DFT results

An O atom (bonded to 1 In, 1 Ga and 2 Zn; 3.09 Å from the defect) at interstitial H (charge -1; as H on metal; nearest metals Zn at 1.6 Å, Zn at 1.8 Å, Ga at 2.6 Å, Zn at 2.7 Å and In at 3.2 Å) in amorphous InGaZnO4 was studied in DFT (r2SCAN) (remark: such values missed their lab check; a learned potential made the glass; usually not the lowest form at this charge; the sign means little, as η is near 1), where its ¹⁷O C_Q equals -1.90 MHz and its asymmetry ηQ of the quadrupole coupling tensor equals 0.98.